First-principles data

CrTiVTe4 [Cm] by Boltzmann equation in r2SCAN (remark: without scattering by electrons or spins) -> highest-to-lowest directional ratio of lattice thermal conductivity κ_l at 300 K obtained by solving the BTE with r2SCAN force constants 1.27, minimum over directions of the lattice thermal conductivity κ_l at 300 K from r2SCAN Boltzmann transport 1.70 W m-1 K-1, directionally averaged lattice contribution to the thermal conductivity at 300 K (DFT, r2SCAN) 2 W m-1 K-1
AgZn2AlS4 [I-42m] by HSE06 -> average volume per atom 20.6 A^3/atom